DFT results

Crystal, System, Functional, Remark, Result
non-crystalline InGaZnO4 formed by cooling at 270 kelvin per picosecond, "Zn atom (bonded to 4 O; 2.34 Å from the defect) at interstitial H (charge -1; as a hydroxyl; nearest metals Zn at 2.3 Å, Zn at 2.4 Å, In at 3.0 Å, Ga at 3.0 Å and In at 3.0 Å)", DFT (r2SCAN), "not checked against measurements; a learned potential made the glass; metals trap two of the electrons, and in HSE06 such forms are almost never as stable as charge +1; without the cell's charged background, about 0.2 eV higher per unit of positive charge; with the core hole its sign may differ", initial-state zinc 1s core-electron binding energy minus its mean value in the film without defects -0.09 eV; initial-state chemical shift of the Zn 1s XPS binding energy from the same atom's defect-free value -0.08 eV
amorphous Ga-Zn oxide (Ga:Zn = 1:2), "Zn atom (bonded to 4 O; 2.54 Å from the defect) at interstitial H (charge -1; as a hydroxyl; nearest metals Zn at 2.2 Å, Zn at 2.4 Å, Zn at 2.4 Å, Zn at 2.5 Å and Zn at 2.6 Å)", DFT (r2SCAN), "not checked against measurements; a learned potential made the glass; metals trap two of the electrons, and in HSE06 such forms are almost never as stable as charge +1; includes a lasting rearrangement of the glass; without the cell's charged background, about 0.2 eV higher per unit of positive charge; with the core hole its sign may differ", initial-state zinc 1s core-electron binding energy minus its mean value in the film without defects 0.05 eV; initial-state chemical shift of the Zn 1s XPS binding energy from the same atom's defect-free value -0.14 eV
non-crystalline Ga-Zn oxide of metal composition Ga:Zn = 1:5, "Zn atom (neighbours O at 1.96, 1.96, 2.03 and 2.14 Å; nearest metal Zn at 2.88 Å), quenched structure 7, no defects", DFT (r2SCAN), not checked against measurements; a learned potential made the glass, initial-state zinc 1s core-electron binding energy minus its mean value in the film without defects 0.14 eV
non-crystalline In-Zn oxide of metal composition In:Zn = 1:3, "Zn atom (bonded to 4 O; 3.27 Å from the defect) at an O vacancy with one H 4.1 Å away (charge -1; as H on metal; the missing O was bonded to 1 In and 3 Zn; the metals nearest to the vacant site are In at 1.4 Å, Zn at 1.8 Å, Zn at 2.1 Å, Zn at 2.7 Å and Zn at 3.3 Å)", DFT (r2SCAN), "not checked against measurements; a learned potential made the glass; it may ionize in a larger cell; metals trap two of the electrons, and in HSE06 such forms are almost never as stable as charge +1; without the cell's charged background, about 0.2 eV higher per unit of positive charge; with the core hole its sign may differ", initial-state zinc 1s core-electron binding energy minus its mean value in the film without defects 0.18 eV; initial-state chemical shift of the Zn 1s XPS binding energy from the same atom's defect-free value 0.00 eV
a-In–Ga–Zn–O with cation ratio In:Ga:Zn = 1:1:2, "Zn atom (bonded to 4 O; 3.48 Å from the defect) at an O vacancy holding one H (charge -1; as H on metal; the missing O was bonded to 2 In and 2 Zn; nearest metals Zn at 1.9 Å, In at 2.1 Å, Zn at 2.7 Å, In at 3.0 Å and Ga at 3.2 Å)", DFT (r2SCAN), "not checked against measurements; a learned potential made the glass; metals trap two of the electrons, and in HSE06 such forms are almost never as stable as charge +1; without the cell's charged background, about 0.2 eV higher per unit of positive charge; with the core hole its sign may differ", initial-state zinc 1s core-electron binding energy minus its mean value in the film without defects -0.07 eV; initial-state chemical shift of the Zn 1s XPS binding energy from the same atom's defect-free value 0.00 eV
non-crystalline In-Zn oxide of metal composition In:Zn = 1:1, "Zn atom (bonded to 4 O; 3.31 Å from the defect) at an O vacancy holding one H (charge +1; as H on metal; the missing O was bonded to 1 In and 2 Zn; nearest metals Zn at 1.7 Å, Zn at 1.9 Å, In at 2.2 Å, Zn at 3.3 Å and Zn at 3.5 Å)", DFT (r2SCAN), "not checked against measurements; a learned potential made the glass; without the cell's charged background, about 0.2 eV higher per unit of positive charge; with the core hole its sign may differ", initial-state zinc 1s core-electron binding energy minus its mean value in the film without defects -0.14 eV; initial-state chemical shift of the Zn 1s XPS binding energy from the same atom's defect-free value 0.20 eV
amorphous In-Ga-Zn oxide (In:Ga:Zn = 5:1:3), "Zn atom (bonded to 4 O; 3.43 Å from the defect) at an O vacancy holding two H (charge 0; as two H on metals; the missing O was bonded to 2 In, 1 Ga and 1 Zn; nearest metals Zn at 2.1 Å, Ga at 2.1 Å, In at 2.2 Å, In at 2.3 Å and In at 3.4 Å)", DFT (r2SCAN), not checked against measurements; a learned potential made the glass; with the core hole its sign may differ, initial-state zinc 1s core-electron binding energy minus its mean value in the film without defects 0.05 eV; initial-state chemical shift of the Zn 1s XPS binding energy from the same atom's defect-free value 0.11 eV
a-In–Ga–Zn–O with cation ratio In:Ga:Zn = 2:1:2, "Zn atom (bonded to 4 O; 2.77 Å from the defect) at an O vacancy holding two H (charge +2; as one H on metal and a hydroxyl; the missing O was bonded to 2 In and 1 Zn; nearest metals In at 1.8 Å, Zn at 2.5 Å, Zn at 2.7 Å, In at 2.8 Å and Zn at 3.2 Å)", DFT (r2SCAN), "not checked against measurements; a learned potential made the glass; the structure isn't a minimum in HSE06; includes a lasting rearrangement of the glass; without the cell's charged background, about 0.2 eV higher per unit of positive charge; with the core hole its sign may differ", initial-state zinc 1s core-electron binding energy minus its mean value in the film without defects 0.24 eV; initial-state chemical shift of the Zn 1s XPS binding energy from the same atom's defect-free value 0.09 eV
a-In–Ga–Zn–O with cation ratio In:Ga:Zn = 1:2:1, "Zn atom (bonded to 4 O; 2.95 Å from the defect) at an O vacancy holding one H (charge +1; as H on metal; the missing O was bonded to 1 In and 2 Ga; nearest metals Ga at 1.8 Å, In at 2.3 Å, Zn at 2.8 Å, Zn at 2.8 Å and Zn at 3.1 Å)", DFT (r2SCAN), "not checked against measurements; a learned potential made the glass; without the cell's charged background, about 0.2 eV higher per unit of positive charge; with the core hole its sign may differ", initial-state zinc 1s core-electron binding energy minus its mean value in the film without defects 0.13 eV; initial-state chemical shift of the Zn 1s XPS binding energy from the same atom's defect-free value -0.09 eV
a-In–Ga–Zn–O with cation ratio In:Ga:Zn = 3:2:1, "Zn atom (bonded to 5 O; to 4 O without the defect; 3.77 Å from the defect) at interstitial H (charge -1; as a hydroxyl; nearest metals Ga at 2.3 Å, Zn at 2.6 Å, In at 2.7 Å, Ga at 2.7 Å and Ga at 3.0 Å)", DFT (r2SCAN), "not checked against measurements; a learned potential made the glass; it may ionize in a larger cell; metals trap two of the electrons, and in HSE06 such forms are almost never as stable as charge +1; without the cell's charged background, about 0.2 eV higher per unit of positive charge; with the core hole its sign may differ", initial-state zinc 1s core-electron binding energy minus its mean value in the film without defects -0.14 eV; initial-state chemical shift of the Zn 1s XPS binding energy from the same atom's defect-free value -0.36 eV
non-crystalline In-Zn oxide of metal composition In:Zn = 1:5, "Zn atom (bonded to 5 O; 3.86 Å from the defect) at interstitial H (charge +1; as a hydroxyl; nearest metals Zn at 2.2 Å, Zn at 2.4 Å, Zn at 2.6 Å, Zn at 2.7 Å and In at 2.8 Å)", DFT (r2SCAN), "not checked against measurements; a learned potential made the glass; without the cell's charged background, about 0.2 eV higher per unit of positive charge; with the core hole its sign may differ", initial-state zinc 1s core-electron binding energy minus its mean value in the film without defects -0.14 eV; initial-state chemical shift of the Zn 1s XPS binding energy from the same atom's defect-free value -0.04 eV
a-In–Ga–Zn–O with cation ratio In:Ga:Zn = 2:1:3, "Zn atom (bonded to 4 O; 3.26 Å from the defect) at an O vacancy (charge 0; the missing O was bonded to 2 In, 1 Ga and 1 Zn; nearest metals In at 2.3 Å, In at 2.4 Å, Zn at 2.5 Å, Ga at 3.0 Å and Zn at 3.2 Å)", DFT (r2SCAN), not checked against measurements; a learned potential made the glass; with the core hole its sign may differ, initial-state zinc 1s core-electron binding energy minus its mean value in the film without defects 0.55 eV; initial-state chemical shift of the Zn 1s XPS binding energy from the same atom's defect-free value 0.09 eV
amorphous Ga-Zn oxide (Ga:Zn = 1:1), "Zn atom (bonded to 4 O; 3.67 Å from the defect) at interstitial H (charge -1; as a hydroxyl; nearest metals Ga at 2.5 Å, Zn at 2.6 Å, Zn at 2.7 Å, Ga at 2.7 Å and Ga at 3.6 Å)", DFT (r2SCAN), "not checked against measurements; a learned potential made the glass; metals trap two of the electrons; includes a lasting rearrangement of the glass; without the cell's charged background, about 0.2 eV higher per unit of positive charge; with the core hole its sign may differ", initial-state zinc 1s core-electron binding energy minus its mean value in the film without defects -0.06 eV; initial-state chemical shift of the Zn 1s XPS binding energy from the same atom's defect-free value 0.16 eV
a-In–Ga–Zn–O with cation ratio In:Ga:Zn = 2:3:1, "Zn atom (bonded to 5 O; to 4 O without the defect; 2.34 Å from the defect) at interstitial H (charge -1; as a hydroxyl; nearest metals Zn at 2.3 Å, Zn at 2.4 Å, In at 2.6 Å, Ga at 2.6 Å and Ga at 2.7 Å)", DFT (r2SCAN), "not checked against measurements; a learned potential made the glass; metals trap two of the electrons, and in HSE06 such forms are almost never as stable as charge +1; includes a lasting rearrangement of the glass; without the cell's charged background, about 0.2 eV higher per unit of positive charge; with the core hole its sign may differ", initial-state zinc 1s core-electron binding energy minus its mean value in the film without defects 0.22 eV; initial-state chemical shift of the Zn 1s XPS binding energy from the same atom's defect-free value 0.06 eV
amorphous In-Zn oxide (In:Zn = 5:1), "Zn atom (bonded to 4 O; 2.37 Å from the defect) at interstitial H (charge -1; as a hydroxyl; nearest metals Zn at 2.4 Å, In at 2.6 Å, In at 2.9 Å, In at 3.0 Å and In at 3.0 Å)", DFT (r2SCAN), "not checked against measurements; a learned potential made the glass; the structure isn't a minimum in HSE06; it may ionize in a larger cell; metals trap two of the electrons, and in HSE06 such forms are almost never as stable as charge +1; includes a lasting rearrangement of the glass; without the cell's charged background, about 0.2 eV higher per unit of positive charge; with the core hole its sign may differ", initial-state zinc 1s core-electron binding energy minus its mean value in the film without defects -0.49 eV; initial-state chemical shift of the Zn 1s XPS binding energy from the same atom's defect-free value -0.16 eV
a-In–Ga–Zn–O with cation ratio In:Ga:Zn = 3:1:2, "Zn atom (neighbours O at 1.91, 1.91, 2.09 and 2.21 Å; nearest metal Ga at 3.12 Å; 2.15 Å from the defect) at an O vacancy (charge +2; the missing O was bonded to 2 In and 1 Zn; nearest metals Zn at 2.2 Å, In at 2.3 Å, In at 2.4 Å, Zn at 2.7 Å and In at 3.0 Å)", DFT (r2SCAN), "not checked against measurements; a learned potential made the glass; includes a lasting rearrangement of the glass; without the cell's charged background, about 0.2 eV higher per unit of positive charge; with the core hole its sign may differ", initial-state zinc 1s core-electron binding energy minus its mean value in the film without defects 0.20 eV; initial-state chemical shift of the Zn 1s XPS binding energy from the same atom's defect-free value 0.57 eV
non-crystalline In-Zn oxide of metal composition In:Zn = 2:1, "Zn atom (bonded to 5 O; 3.82 Å from the defect) at interstitial H (charge -1; as a hydroxyl; nearest metals In at 2.4 Å, In at 2.5 Å, In at 2.6 Å, Zn at 2.6 Å and In at 2.9 Å)", DFT (r2SCAN), "not checked against measurements; a learned potential made the glass; the structure isn't a minimum in HSE06; it may ionize in a larger cell; metals trap two of the electrons, and in HSE06 such forms are almost never as stable as charge +1; includes a lasting rearrangement of the glass; without the cell's charged background, about 0.2 eV higher per unit of positive charge; with the core hole its sign may differ", initial-state zinc 1s core-electron binding energy minus its mean value in the film without defects -0.08 eV; initial-state chemical shift of the Zn 1s XPS binding energy from the same atom's defect-free value -0.08 eV
a-In–Ga–Zn–O with cation ratio In:Ga:Zn = 5:1:6, "Zn atom (bonded to 4 O; 3.73 Å from the defect) at an O vacancy (charge 0; the missing O was bonded to 2 In and 2 Zn; nearest metals In at 1.8 Å, In at 1.9 Å, Zn at 2.0 Å, Zn at 2.6 Å and Ga at 3.7 Å)", DFT (r2SCAN), not checked against measurements; a learned potential made the glass; with the core hole its sign may differ, initial-state zinc 1s core-electron binding energy minus its mean value in the film without defects 0.14 eV; initial-state chemical shift of the Zn 1s XPS binding energy from the same atom's defect-free value 0.01 eV
a-In–Ga–Zn–O with cation ratio In:Ga:Zn = 1:3:6, "Zn atom (bonded to 4 O; 3.10 Å from the defect) at interstitial H (charge -1; as H on metal; nearest metals Zn at 1.7 Å, Zn at 1.7 Å, Ga at 2.9 Å, Zn at 3.1 Å and Ga at 3.4 Å)", DFT (r2SCAN), "not checked against measurements; a learned potential made the glass; usually not the lowest form at this charge; without the cell's charged background, about 0.2 eV higher per unit of positive charge; with the core hole its sign may differ", initial-state zinc 1s core-electron binding energy minus its mean value in the film without defects -0.35 eV; initial-state chemical shift of the Zn 1s XPS binding energy from the same atom's defect-free value -0.12 eV
a-In–Ga–Zn–O with cation ratio In:Ga:Zn = 1:3:2, "Zn atom (bonded to 3 O; to 4 O without the defect; 3.22 Å from the defect) at interstitial H (charge -1; as a hydroxyl; nearest metals Ga at 2.5 Å, Zn at 2.5 Å, Zn at 2.6 Å, Ga at 2.7 Å and In at 2.9 Å)", DFT (r2SCAN), "not checked against measurements; a learned potential made the glass; metals trap two of the electrons, and in HSE06 such forms are almost never as stable as charge +1; includes a lasting rearrangement of the glass; without the cell's charged background, about 0.2 eV higher per unit of positive charge; with the core hole its sign may differ", initial-state zinc 1s core-electron binding energy minus its mean value in the film without defects 0.23 eV; initial-state chemical shift of the Zn 1s XPS binding energy from the same atom's defect-free value 0.42 eV
non-crystalline Ga-Zn oxide of metal composition Ga:Zn = 2:1, "Zn atom (bonded to 5 O; to 6 O without the defect; 3.83 Å from the defect) at an O vacancy holding one H (charge +1; as H on metal; the missing O was bonded to 2 Ga and 2 Zn; nearest metals Ga at 2.2 Å, Zn at 2.4 Å, Ga at 2.4 Å, Zn at 2.6 Å and Ga at 3.5 Å)", DFT (r2SCAN), "not checked against measurements; a learned potential made the glass; without the cell's charged background, about 0.2 eV higher per unit of positive charge; with the core hole its sign may differ", initial-state zinc 1s core-electron binding energy minus its mean value in the film without defects 0.16 eV; initial-state chemical shift of the Zn 1s XPS binding energy from the same atom's defect-free value 0.14 eV
non-crystalline Ga-Zn oxide of metal composition Ga:Zn = 5:1, "Zn atom (with a share of the trapped electrons; neighbours O at 1.95, 2.05 and 2.06 Å; nearest metal Ga at 2.46 Å; 4.11 Å from the defect) at interstitial H (charge -1; as a hydroxyl; nearest metals Ga at 2.4 Å, Ga at 2.5 Å, Zn at 2.8 Å, Ga at 2.9 Å and Ga at 3.0 Å)", DFT (r2SCAN), "not checked against measurements; a learned potential made the glass; metals trap two of the electrons; includes a lasting rearrangement of the glass; without the cell's charged background, about 0.2 eV higher per unit of positive charge; with the core hole its sign may differ", initial-state zinc 1s core-electron binding energy minus its mean value in the film without defects 0.45 eV; initial-state chemical shift of the Zn 1s XPS binding energy from the same atom's defect-free value 0.57 eV
a-In–Ga–Zn–O with cation ratio In:Ga:Zn = 1:4:1, "Zn atom (with a share of the trapped electrons; neighbours O at 1.90, 1.96 and 2.10 Å; nearest metal In at 2.61 Å; 3.37 Å from the defect) at interstitial H (charge -1; as a hydroxyl; nearest metals Ga at 2.2 Å, Ga at 2.7 Å, Ga at 2.7 Å, Ga at 2.8 Å and In at 3.0 Å)", DFT (r2SCAN), "not checked against measurements; a learned potential made the glass; metals trap two of the electrons, and in HSE06 such forms are almost never as stable as charge +1; includes a lasting rearrangement of the glass; without the cell's charged background, about 0.2 eV higher per unit of positive charge; with the core hole its sign may differ", initial-state zinc 1s core-electron binding energy minus its mean value in the film without defects 0.40 eV; initial-state chemical shift of the Zn 1s XPS binding energy from the same atom's defect-free value 0.18 eV